## A-La2O3, (Al(La) + Al(La)) complex, charge +1, spin 1/2, about C1 symmetry, nucleus: La with 7 O at 2.35 to 2.81 Å, 2.81 Å from the atom with the most spin, mean of 2 alike
PBEsol on HSE06 geometries results
remark: the isotropic part lacks core polarization
isotropic part of the ¹³⁹La hyperfine tensor: -7.88 MHz
anisotropic HF constant b of ¹³⁹La (defined by A∥ = a + 2b): -0.65 MHz